First-principles data

clean Al(111) + 14.5 F/nm², recoil ejection of AlF from the surface, kick along the outward normal to the group AlF as a whole, which has 1 Al-Al and 4 Al-F bonds to the surface and whose Al lies 1.46 Å below the highest atom, 0.83 nm² cell at 0 K, one trajectory after a recoil of 8.315 eV, the departing fragment being the kicked atoms with any ligands that hung on them, less any that have broken away by r2SCAN molecular dynamics => kinetic energy of the departing fragment along the normal (at 9 fs) 6.69 eV, kinetic energy of the departing fragment along the normal (at 20.97 fs) 3.58 eV, kinetic energy of the departing fragment along the normal (at 34.83 fs) 1.96 eV, kinetic energy of the departing fragment along the normal (at 55.68 fs) 1.21 eV, kinetic energy of the departing fragment along the normal (at 79.76 fs) 0.96 eV, kinetic energy of the departing fragment along the normal (at 105.59 fs) 0.63 eV
surface of amorphous HfO2, initially bare, with 0.8 HCl per nm² added, recoil ejection of HfCl from the surface, HfCl given 25.37 eV along the outward surface normal as one unit, bound by 5 Hf-O bonds, Hf 2.21 Å beneath the top atom, 1.19 nm² cell, T = 0 K, one MD run, leaving fragment counted as the kicked atoms and any ligands that stayed on them, without those that detached by r2SCAN molecular dynamics (remark: may be off, as the trajectory didn't conserve energy well; a learned potential made the glass) => kinetic energy of the departing fragment along the normal (at 11.8 fs) 23.70 eV, kinetic energy of the departing fragment along the normal (at 22.3 fs) 20.69 eV, kinetic energy of the departing fragment along the normal (at 34.3 fs) 16.96 eV, kinetic energy of the departing fragment along the normal (at 47.8 fs) 13.25 eV, kinetic energy of the departing fragment along the normal (at 62.8 fs) 10.62 eV, kinetic energy of the departing fragment along the normal (at 80.8 fs) 8.04 eV